CCSD(T) embedded in RPA+ run on 4H-SiC, diffusion of interstitial Pt, q = 0 (remark: this method missed its lab check) finished: migration energy barrier E_m within the (0 0 1) plane = 0.86 eV